Simulation summary

At the r2SCAN+rVV10 level, a-Ta2O5-GeO2-TiO2 (molar ratio 68.1:23.5:8.4) (remark: a learned potential made the glass) shows a density of 6.707 g/cm³, a Young's modulus of 79.3 GPa, a mean coordination of the cations of 5.29, a mean bond length of 1.920 Å and a formation energy of -2.87 eV/atom.

According to r2SCAN+rVV10, amorphous Al90Hf10 oxide (remark: a learned potential made the glass) has a density of 4.024 g/cm³, a Young's modulus of 163 GPa, a mean coordination of the cations of 4.81, a mean bond length of 1.852 Å and a formation energy of -3.29 eV/atom.